Calculated properties

r2SCAN+rVV10//rev-vdW-DF2 gives AlI3(ad) → AlI2(ad) + I(ad) on Al/Co-terminated CoAl(110) precovered with 14.3 × 10¹⁴ Al atoms/cm² (simulation cell of 0.91 nm² in the surface plane) (remark: the same calculation in rev-vdW-DF2 missed its lab check on clean surfaces' barriers; the slab's lower magnetic state isn't used) an activation barrier from the adsorbed reactant of 0.11 eV, an energy of the transition state relative to the gas-phase reactant of -2.63 eV and an energy of the transition state less that on the clean surface, both relative to the gas of 1.08 eV.

HSE06 ΔSCF on r2SCAN geometries predicts that an O atom (neighbours Ga at 1.87 Å (which has 4 O), Ga at 1.93 Å (4 O), Zn at 1.97 Å (3 O), Ga at 2.19 Å (5 O); 3.08 Å from the defect) at interstitial H (charge -1; as H on metal; nearest metals Zn at 1.6 Å, Zn at 2.2 Å, Zn at 2.4 Å, Zn at 2.8 Å and Ga at 2.8 Å) in amorphous oxide of Ga and Zn in the atomic ratio 1:1 (remark: not checked against measurements; a learned potential made the glass; usually not the lowest form at this charge; includes a lasting rearrangement of the glass; without the cell's charged background, about 0.2 eV higher per unit of positive charge) has a core-level O 1s binding-energy shift (relative to its element's mean in the defect-free film) of 0.62 eV.

r2SCAN with half a core hole predicts that an O atom (of a hydroxyl; neighbours In at 2.15 Å (which has 6 O), In at 2.19 Å (6 O), In at 2.48 Å (6 O); H at 0.964 Å; 0.96 Å from the defect) at interstitial H (charge +1; as a hydroxyl; nearest metals In at 2.6 Å, Zn at 2.7 Å, In at 2.8 Å, Ga at 3.0 Å and In at 3.1 Å) in reduced-density amorphous InGaZnO4 (ρ = 5.53 g cm⁻³) (1 eV smearing, energy calibration from the experimental ZnO peak position) (remark: not checked against measurements; a learned potential made the glass) has a peak cross-section of the O K-edge absorption (1st of 3 peaks) of 1.33 Mb, a peak cross-section of the O K-edge absorption (2nd of 3 peaks) of 1.08 Mb and a peak cross-section of the O K-edge absorption (3rd of 3 peaks) of 0.56 Mb.

PBEsol on rescaled r2SCAN geometries gives the V_Si–O complex in zirconium disilicide (Cmcm, no. 63) (lowest-energy Si site, O coordinated by 1 Si and 2 Zr, vacancy formation energy included, O from H2O with H2 released, Si referenced to the pure element) (remark: not checked against measurements) a solution energy (without zero-point energy) of 1.51 eV and a solution energy (with zero-point energy from r2SCAN) of 1.29 eV.

HSE06 gives the Si-Ge pair (Si(i)–Ge(Si)) in diamond cubic elemental silicon (spin-polarized, total moment 1 μB at charge state +1 and 0 μB at charge state 0, not the lowest-energy structure but a metastable one at charge state +1) (remark: it has rearranged away from the named sites; one charge is never the lowest (negative U); such values missed their lab check) a relaxation energy (charge +1, from the geometry of charge 0) of 0.24 eV, a Huang Rhys factor (charge +1, from the geometry of charge 0) of 23, an effective phonon energy (charge +1, along the +1/0 configuration coordinate) of 10 meV, a relaxation energy (charge 0, from the geometry of charge +1) of 0.34 eV, a Huang Rhys factor (charge 0, from the geometry of charge +1) of 23 and an effective phonon energy (charge 0, along the +1/0 configuration coordinate) of 15 meV.

DD-RSH-CAM gives Sc on Nb's site in ferroelectric LiNbO3 (R3c) (remark: less sure for a partly filled d or f shell) a transition level above valence band (+2/+1) of 2.00 eV and a transition level below conduction band (+2/+1) of 4.19 eV.

rev-vdW-DF2 predicts that CH2CH2OH adsorbed on Mo(110) precovered with 1.1 PhMe per nm² (simulation cell of 1.75 nm² in the surface plane) (remark: this method missed its lab check on clean surfaces; the clean surface was searched harder than the layer; the clean surface's cell may differ in width) has a change in adsorption energy from the clean surface (positive if weaker) of 0.12 eV.

r2SCAN with half a core hole gives an O atom (neighbours Ga at 1.84 Å (which has 5 O), Zn at 1.87 Å (4 O), Zn at 1.89 Å (4 O)) in amorphous In-Ga-Zn oxide (In:Ga:Zn = 2:1:1) (defect-free, quenched sample 6, 1 eV broadening, energy scale calibrated to ZnO's measured peak) (remark: such values missed their lab check; a learned potential made the glass) an onset of the O K-edge absorption (where the cross-section reaches 0.25 Mb) of 533.05 eV, a centroid of the O K-edge absorption (over 528 to 548 eV) of 539.33 eV, a peak energy of the O K-edge absorption (1st of 4 peaks) of 535.1 eV, a peak energy of the O K-edge absorption (2nd of 4 peaks) of 537.3 eV, a peak energy of the O K-edge absorption (3rd of 4 peaks) of 542.0 eV and a peak energy of the O K-edge absorption (4th of 4 peaks) of 547.4 eV.